At the M11 level, CdKP (space group No. 187) shows a calculated band gap of 4.86 eV.

According to HSEsol, Ni5Cr (space group No. 65) (remark: doubtful: the cell isn't fully relaxed) has a calculated band gap of 0.00 eV.

At the hybrid DFT (HSE06) level, NiPtGeSi (space group No. 25) (2.5 GPa) shows a calculated band gap of 0.00 eV.

At the hybrid DFT (HSE06) level, MoNbTa2P4 (space group No. 156) shows a calculated band gap of 0.00 eV.

At the HLE17 level, AgScTe2 (space group No. 156) shows a calculated band gap of 0.93 eV.

At the DFT (PBEsol) level, Mg2Zn3O5 (space group I-4m2) (-3% biaxial strain in the (001) plane) shows a calculated band gap of 1.28 eV. In the lab, Zn0.6Mg0.4O (alloy, wurtzite, P63mc) shows an optical gap of 4.35 eV (film, 298 K, approximate, excitonic absorption edge, barrier layers, optical transmittance).

According to evGW0@r²SCAN, SrCaO4 (space group C2/m) has a calculated band gap of 5.88 eV.

At the hybrid DFT (HSE06) level, Mg2Sc2MoWO8 (space group C2/m) (remark: not the ground state; doubtful: the cells may be in different spin or electronic states, so their differences needn't come from the stated change) shows a calculated band gap of 1.86 eV.